Computed values

baddeleyite (zirconium dioxide), defect pair of a Cl dopant on an O site and a Zr vacancy (Cl_O–V_Zr), charge -1, on the O site with 3 Zr at 2.05 to 2.16 Å, atom: Cl with 1 O at 1.67 Å and 2 Zr at 2.94 to 3.25 Å, part of the defect; HSE06 ΔSCF on r2SCAN geometries (remark: such values missed their lab check, which had only other elements); Cl 2p core-level shift with respect to Cl_O in the +1 charge state: 0.87 eV
Al3V in I4/mmm, antisite disorder, D022 structure, long-range order parameter 0.00, where 1 is ordered and 0 random, begun with parallel moments; GGA-PBEsol (remark: a cell changed shape, which a film might not allow); Fermi-level DOS per atom: 0.61 states/(eV atom); per-atom energy increase over the pristine crystal: 0.190 eV atom⁻¹